Simulation summary

gas-phase dissociative ionization e⁻ + SiCl2(OiPr) → SiCl(OiPr) + Cl⁺ + 2 e⁻ / ωB97M-V//ωB97X-D3(BJ) (remark: not checked against measurements) / thermochemical onset at 0 K 15.55 eV
the gas-phase ion-pair formation e⁻ + SiF2(NH2)2 → SiF(NH2)2⁺ + F⁻ + e⁻ / B2GP-PLYP-D3(BJ)//ωB97X-D3(BJ) (remark: not checked against measurements) / thermochemical onset at 0 K 9.95 eV
the gas-phase dissociative ionization e⁻ + MgBr(NH2) → MgBr + NH2⁺ + 2 e⁻ / CCSD(T)//ωB97X-D3(BJ) (remark: not checked against measurements) / thermochemical onset at 0 K 14.70 eV
electron-induced heterolytic cleavage HCOOH → HOCO⁺ + H⁻ in the gas phase, parent molecule: formic acid / B2GP-PLYP-D3(BJ)//ωB97X-D3(BJ) (remark: not checked against measurements) / thermochemical onset at 0 K 11.63 eV
the gas-phase dissociative ionization e⁻ + InMe3(PMe3) → InMe3 + PMe3⁺ + 2 e⁻ / r2SCAN-D4//ωB97X-D3(BJ) (remark: not checked against measurements) / thermochemical onset at 0 K 8.27 eV
gas-phase ion-pair formation e⁻ + AsH2Et → AsHEt⁺ + H⁻ + e⁻ / B2GP-PLYP-D3(BJ)//ωB97X-D3(BJ) (remark: not checked against measurements) / thermochemical onset at 0 K 10.44 eV
the gas-phase dissociative ionization e⁻ + ZnMe(NHMe) → Zn(NHMe)⁺ + CH3 + 2 e⁻ / B2GP-PLYP-D3(BJ)//ωB97X-D3(BJ) (remark: not checked against measurements; a ground state's spin is unsure) / thermochemical onset at 0 K 10.81 eV
gas-phase dissociative electron attachment e⁻ + InH(OtBu) → InH + OtBu⁻ / r2SCAN-D4//ωB97X-D3(BJ) (remark: not checked against measurements) / thermochemical onset at 0 K 0.30 eV
gas-phase dissociative electron attachment e⁻ + Fe(C4H6) → Fe⁻ + 1,3-C4H6, ligand: butadiene / r2SCAN-D4//ωB97X-D3(BJ) (remark: not checked against measurements) / thermochemical onset at 0 K 1.13 eV
gas-phase dissociative electron attachment e⁻ + ZnEt(OiPr) → ZnEt⁻ + OiPr / B2GP-PLYP-D3(BJ)//ωB97X-D3(BJ) (remark: not checked against measurements) / thermochemical onset at 0 K 3.08 eV
electron-induced heterolytic cleavage SiH(NH<sub>2</sub>)<sub>2</sub> → Si(NH<sub>2</sub>)<sub>2</sub>⁺ + H⁻ in the gas phase / PBE0-D3(BJ)//ωB97X-D3(BJ) (remark: not checked against measurements) / thermochemical onset at 0 K 9.27 eV
gas-phase dissociative ionization e⁻ + V(OMe)4 → V(OMe)3⁺ + OCH3 + 2 e⁻ / PBE0-D3(BJ)//ωB97X-D3(BJ) (remark: not checked against measurements) / thermochemical onset at 0 K 9.94 eV